Computed values

## SiCO4 (C2221)
PBE results
conduction-band effective mass: 0.57 m_e